Computed values

compound  symmetry  system  theory  remark  result
Pd2Al  Pnma  Fe substituting for Pd (site 2 of 2), 1 in 16  optB88-vdW  doubtful: it includes the strain energy of another functional's geometry  substitution energy 1.53 eV
monoclinic Be2 Mg4 S3 Se2 Te1  Cm, monoclinic  -  r²SCAN  -  hole mass (harmonic mean over directions) 0.545 m_e; energy of mixing from BeMg2Te2Se and BeMg2SeS2 in the Cm structure 58.37 meV/atom
orthorhombic Ca2 Ni1 Zn7  C222, orthorhombic  gold replacing zinc (Au_Zn) (site 2 of 5), 1/21 substitution  HISS  doubtful  density of states within about 0.4 eV of the Fermi level 0.330 states/eV per atom
Cs2KRbTe6  Cm  -  r²SCAN  -  volume 43.7 Å³ per atom
monoclinic Rb2 S4 Sn1 Th1  P2/m, monoclinic  cesium replacing rubidium (Cs_Rb) (site 2 of 2), 1/8 substitution  HSE  -  calculated widest gap near the Fermi level 2.029 eV; calculated gap between filled and empty levels 2.029 eV
hexagonal P1 Sn3 Zr5  P6_3/mcm, hexagonal  antimony replacing tin (Sb_Sn), 1/12 substitution  GGA-PBEsol  -  substitution energy -0.41 eV
Co4NiCu3  R-3m  neutral Cu vacancy, 32-atom cell  GGA-PBEsol  -  density of states within about 0.4 eV of the Fermi level 1.126 states/eV per atom; spin polarisation near the Fermi level -66.87 %; net spin moment of the cell 27.71 μB; largest spin moment on one atom 1.700 μB
rhombohedral Br6 K2 Sn1 Sr1  R3, rhombohedral  -  DFT-LDA  -  calculated widest gap near the Fermi level 3.267 eV; calculated gap between filled and empty levels 3.267 eV